First-principles data

HISS run on •As(Ga2As) dangling bond near the Al2O3/GaAs(001) interface with As termination, 1.6 Å into the GaAs from interface 2, the lower As-terminated (001) face of GaAs against Al2O3, total charge 0, reaction: As-H + H2O → As-OH + H2 (remark: one path at one site in one model; a route with other bond changes is lower; an end point may not be fully relaxed; more than one step, with one saddle converged; a lower spin state wasn't relaxed; not checked against measurements) finished: transition state (TS) energy with the non-interacting neutral passivated defect and H2O gas molecule as the reference = 2.28 eV
HSE06 run on silicon dangling bond back-bonded to three silicon atoms near the interface of HfO2 with Si(001), 0.7 Å into the Si from interface 2, the lower (001) face of Si against HfO2, total charge 0, reaction: Si-H + H2O → Si-OH + H2 (remark: one path at one site in one model; an end point may not be fully relaxed; more than one step, with one saddle converged; not checked against measurements) finished: transition state (TS) energy with the non-interacting neutral passivated defect and H2O gas molecule as the reference = 0.28 eV